DFT results

r²SCAN+rVV10 gives a free-standing (100) film of 6 cation layers cut from polar orthorhombic (Pca21) ZrO2 (polar axis c, 1×2 cell, bare, doped with 1 Al for Zr and 1 F for O per 51 Å² cell, dopants in the second cation layer) (remark: this method missed its lab check; the doped film is only metastable with the dopants in the middle) an Al segregation energy with respect to the middle of the slab (negative values favor segregation) of -0.553 eV per Al. r²SCAN on r²SCAN+rVV10 geometries gives a freestanding (001)-oriented monoclinic HfO<sub>2</sub> (P21/c) thin film with a thickness of 6 cation layers (2×1 lateral cell (53 Å²), no adsorbates, 2 substitutional Al at Hf sites and 1 V_O, dopants in the subsurface cation layer) (remark: the same calculation in r2SCAN+rVV10 missed its lab check) an Al segregation energy with respect to the middle of the slab (negative values favor segregation) of -0.554 eV per Al.